Computed values

Ti₃AlC₂ (titanium aluminium carbide 312) [P6₃/mmc], Na-on-Ti substitution (NaTi) (3-fold site), site fraction 1/24 | PET-OMat-S (machine-learned potential) | substitution energy 4.35 eV
ordered Mg₀.₅Zn₀.₅Se [Pmc2₁], (010) slab, 7.1 Å thick film | WC | theoretical energy band gap 2.34 eV
La5Sn2Ge [Pbam] | PET-OMat-S (machine-learned potential) | lowest optical-branch frequency at the BZ center (negative for an imaginary mode) 42.67 cm⁻¹
BaSnO₃ (barium metastannate) [Imma], Sr-on-Ba substitution (SrBa), site fraction 1/6 | GGA-PBEsol | substitution energy 0.07 eV
MgPb₄Se₅ [C2/m] | DFT-LDA (remark: doubtful: it includes the strain energy of another functional's geometry) | formation energy -0.65 eV atom⁻¹
Sn₂Si₅ [C2/m], (001) slab, H-passivated thin film, t = 9.2 Å | r²SCAN+rVV10 | electron affinity 3.95 eV
NbRh₂Al [P4/mmm], (110) slab, 8.1 Å thick film | GGA-PBEsol | γ_surf 2.58 J/m^2
AgCNTe [Pnnm] | GGA-PBEsol | theoretical energy band gap 1.66 eV
Pb₄SnSSe₄ [C2/m], (100) slab, 12.3 Å thick film | MS-PBEl | VBM depth below vacuum 4.60 eV
Ni₉Si₂Sb [P4/mmm], neutral Sb-on-Si antisite defect (SbSi), 48-atom host supercell, chemical potentials taken from the elemental phases | PET-OMat-S (machine-learned potential) | defect formation energy 1.45 eV
NbWS₃Se, neutral S-on-Se antisite defect (SSe) in a sheet, supercell of 36 atoms | r2SCAN meta-GGA (remark: doubtful) | work function Φ 6.01 eV
Nb4AuAlC2 [P-6m2] | PET-OMat-S (machine-learned potential) | compression modulus 170 GPa
VPd₂Cu [P4/mmm], (110) slab, 3.8 Å thick film | r2SCAN meta-GGA | γ_surf 1.83 J/m^2
Pt₂Cu [I4/mmm], (001) slab, 11.2 Å thick film | SCAN+rVV10 | N(E) within ~0.2 eV of EF 1.407 states/eV per atom
NbVC [Pnma], (100) slab, 15.7 Å thick film | GGA-PBEsol | γ_surf 3.44 J/m^2
RhNi₅Cu₆ [P2/m], (001) slab, 12.3 Å thick film | PBEsol+DMFT | theoretical energy band gap 0.00 eV